Within r2SCAN+rVV10, P-421c Pd4Se(110) on P42/mnm SnO2(101), fit 2 is found to have a shortest distance across of 2.11 Å and an interface dipole of -1.41 eV.
Within r2SCAN+rVV10 with HSE06 band edges, a TmMg(100)/AlGaN$_{2}$(100) [wurtzite (11-20)] Schottky contact (remark: this method failed a lab check: a barrier's change between two metals on one substrate; 4f levels left out) is found to have an electron barrier of 2.11 eV and a hole barrier of 2.28 eV.
Within HSE06 with spin–orbit coupling, GaAs0.8125P0.1875/AlP on AlP(001) is found to have an electron barrier from the first layer into the second of -0.603 eV, a hole barrier from the first layer into the second of 1.20 eV, a theoretical first layer's gap of 1.65 eV and a theoretical second layer's gap of 2.25 eV.
the LiF(100)/WS$_{2}$(0001) heterointerface was studied in r2SCAN+rVV10 with HSE06 band edges, where its valence offset (film less substrate) equals -3.75 eV and its conduction offset (film less substrate) equals 6.59 eV.
Si(111) with a hexagonal Co(0001) overlayer was studied in r2SCAN+rVV10 (remark: this method failed a lab check: work of separation), where its work of separation equals 3.50 J/m².
Within r2SCAN, Ti$_{2}$Ta$_{5}$V$_{2}$Ge$_{3}$C$_{6}$ (P6$_{3}$/mmc, No. 194) is found to have a formation energy of -0.67 eV per atom.
Within r2SCAN+rVV10, Pm-3m CsPbCl3(100) on Amm2 BaTiO3(100) is found to have a work of separation of 1.13 J/m², a shortest distance across of 2.55 Å and an interface dipole of 0.176 eV.
Within r2SCAN, Ti$_{2}$Si (I4/mcm, No. 140) (substrate: TiN(111)) is found to have a strain at the best simple match to TiN(111) of 5.4 % and a smallest cell that fits TiN(111) within 2% of 116 Å².